Simulation summary

According to r²SCAN, YCuOS [No. 129] has a net moment of 0.00 μB/atom.

At the r²SCAN+D4 level, BiSeBr [No. 62] shows a volume of 30.3 Å³/atom.

At the r²SCAN+rVV10 level, Ag3Te4Cl [No. 160] shows a net moment of 0.00 μB/atom.

According to r²SCAN+rVV10, Cs2PdI4 [No. 139] has a density of 4.26 g/cm³ and a cohesive energy of 2.80 eV/atom.

At the r²SCAN level, TlCu2VO4 [No. 114] shows a volume of 16.0 Å³/atom.

At the r²SCAN+U level, FeIn2F4 [No. 139] shows a net moment of 0.00 μB/atom.

At the r²SCAN level, HfMn2Ge2 [No. 139] shows a calculated band gap of 0.00 eV.

At the r²SCAN+rVV10 level, Cs2TeI5Br [No. 107] shows a density of 4.75 g/cm³, an energy above competing phases of 7 meV/atom and a cohesive energy of 2.42 eV/atom.